First-principles data

compound & space group & system & method & remark & result \\
\hline
low-density a-InGaZnO₄ (ρ = 5.53 g/cm³) & - & O atom (bonded to 2 Ga and 1 Zn; 3.16 Å from the defect) at an O vacancy holding two H (charge +2; as one H on metal and a hydroxyl; the missing O was bonded to 2 In and 2 Zn; nearest metals In at 1.9 Å, In at 2.1 Å, Zn at 2.4 Å, Zn at 3.1 Å and Ga at 3.6 Å) & HSE06 on r2SCAN geometries & such values missed their lab check; a learned potential made the glass & ¹⁷O QCC (C_Q) 5.16 MHz \\
α-quartz SiO₂ & P3₂21, #154 & substitutional C impurity at the Si site adjacent to the Si vacancy (C_Si–V_Si), charge 0, C1 symmetry, local vibrational mode: the 4th highest of 5, in a phonon gap & DFT-r2SCAN & its lab check passed, but had no case like this; may depend on the cell's size and k-points; may lie within the host's longitudinal optical band & ν_harm 909 cm^-1; harmonic wavenumber ν̃ with the defect's carbon-12 atom replaced by carbon-13 905 cm^-1; harmonic vibrational frequency with ¹⁸O substituted for ¹⁶O at the defect O atom 900 cm^-1 \\